Simulation summary

1. bare Pt(111), one impact of a neutral 6.8 eV Xe atom, incident at 30° from the normal, on a line that passes 1.38 Å from Pt at the top and 1.12 Å from Pt at the top, slab at 0 K, at the moment of the greatest force on the projectile: r2SCAN meta-GGA (remark: not checked against measurements; one trajectory, not a mean) potential energy relative to the slab at rest and the projectile at infinity 3.24 eV
2. bare Si(100)-p(2×2) surface with asymmetric dimers, one impact of a neutral 35 eV Ar atom, incident along the normal, on a line that passes 1.79 Å from Si at the top and 0.84 Å from Si 1.4 Å below the top, slab at 0 K, at the moment of the greatest force on the projectile: r2SCAN+rVV10 on r2SCAN geometries (remark: not checked against measurements; one trajectory, not a mean) potential energy relative to the slab at rest and the projectile at infinity 11.53 eV
3. clean (100) surface of tungsten, one impact of a neutral 25 eV He atom, incident along the normal, on a line that passes 0.53 Å from W at the top and 1.73 Å from W 1.5 Å below the top, slab at 0 K, at the moment of the greatest force on the projectile: PBEsol on r2SCAN geometries (remark: not checked against measurements; one trajectory, not a mean) potential energy relative to the slab at rest and the projectile at infinity 18.65 eV